Computed values

Q: What does HSE06+D3(BJ) give for C16Cl8N2 in P-1?
A: The lowest zone-centre optic mode frequency (negative when imaginary) is 28.31 cm-1.

Task: estimate the DFT-HSE06 result for Ge6MoTi2 in C222 ((001) plane strained biaxially by +0.5%).
Answer: average DOS within approximately ±0.2 eV of the Fermi level 0.240 states/eV per atom, strain-induced change in total energy 0.776 meV/atom and mean in-plane stress (negative in compression) 1.606 GPa

Task: estimate the DFT-HSE06 result for Be5Hg2S7 in I-4m2.
Answer: theoretical lowest direct bandgap 1.890 eV and reciprocal of the direction-averaged inverse hole effective mass 0.671 mₑ

Task: estimate the DFT-r2SCAN result for RhSiTa4 in I422.
Answer: compression modulus 232 GPa

Q: What does DFT-HSE06 give for Ge5S6 in C2/m?
A: The theoretical bandgap is 0.00 eV.

Task: estimate the rVV10 result for Au2ClF3 in C2.
Answer: lowest zone-centre optic mode frequency (negative when imaginary) 28.76 cm-1

Q: What does DFT-HSE06 give for BiCl6Li2Tl in R-3 (under 1 GPa pressure)?
A: The volume is 28.1 Å^3/atom.

Task: estimate the DFT-PBEsol result for In3PtRh2Y3 in P-62m.
Answer: volume 20.8 Å^3/atom